Ru (ruthenium) (space group P6₃/mmc), decohesion at a (0001) layer of cobalt atoms substituting for ruthenium, Co coverage 5.26 atoms nm⁻² or 1 per 3 primitive 1×1 cells, no net cell charge, cleavage through a 2.13 Å interlayer gap | r2SCAN meta-GGA (remark: not checked against measurements) | change in the rigid work of separation per Co atom (from the pure crystal's) -0.47 eV | peak traction (in rigid separation) 37.1 GPa | relative change in the peak traction (from the pure crystal's) -6.3 %